{"compound": "MnAu4Zn3", "space_group": "P4/mmm", "method": "PBEsol", "remark": "not the ground state", "calculated bandgap [eV]": 0.00}
{"compound": "CrMnAl2(110) surface", "space_group": "P4mm, no. 99", "system": "film 8.2 angstroms in thickness", "method": "vdW-DF", "calculated bandgap [eV]": 0.00}
{"compound": "LaSbO2Te", "space_group": "I4mm", "method": "TM", "calculated bandgap [eV]": 0.92}
{"compound": "Ba8Ca", "space_group": "I4/mmm, no. 139", "method": "MS-B86bl", "calculated bandgap [eV]": 0.00}